Calculated properties

compound, symmetry, theory, computed bandgap energy [eV]
strontium scandium protactinium oxide (Sr2ScPaO6), P21/c, HSE, 5.4
Sn2Cs2SeS2, C2/m, HSE, 0.9
potassium indium neptunium sulfide (K3InNp2S6), C2/m, HSE, 1.1
beryllium indium bromide (BeIn2Br4), P21/m, HSE, 3.2